Compound & Space group & lab value & Method & Result \\
\hline
Cu2PtGa & P21/m & - & r2SCAN & CIE L* 81; CIELAB a* 0.00; yellowness (b*) 7; chroma in the CIE L*a*b* colour space 7 \\
chalcopyrite AGSe & - & pressure slope of the gap = 53 meV/GPa (chalcopyrite, 300 K), bulk modulus = 54.8 GPa (chalcopyrite) & r2SCAN+rVV10 & hydrostatic pressure coefficient of the energy gap 47.0 meV/GPa; calculated dE_g/d ln V -2.85 eV; calculated rate of change of the minimum vertical gap with the natural logarithm of volume -2.85 eV; hydrostatic bulk modulus 60.7 GPa \\